Q: What does r2SCAN+SOC give for a neutral Ge vacancy (site 1 of 3) in tetragonal Sr2Rh3PdGe4 [P-4m2] (30-atom supercell, elemental reference states) (remark: doubtful: it includes the strain energy of another functional's geometry)?
A: The formation energy is 1.5 eV.